## U2O2Cl5 (space group Cmmm), (110) surface, ending in Cl over UO
DFT-r2SCAN results
m_loc of the uppermost U sites: 1.02 μB

## (100) CrPdSbO6 surface (space group P4_2nm, No. 102), outermost layer 3 O, subsurface PdCrSb
r2SCAN+U results
m_loc of the uppermost Cr sites: 1.61 μB

## (100) C16H12CoN6S2 surface (space group C2/c, No. 15), outermost layer half a layer of H, subsurface H, C, C, H, C, C, half a layer of H and C
r2SCAN+rVV10 results
m_loc of the uppermost Co sites: 2.52 μB

## (11-22) ferric selenite surface (space group P6_3/m, No. 176), outermost layer O (out of SeO), subsurface 2 O (out of 3 O), SeO, 2 Fe (out of Fe2SeO), SeO (out of Fe2SeO), O (out of 3 O), Se (out of SeO) and O
r2SCAN+U results
m_loc of the uppermost Fe sites: 3.79 μB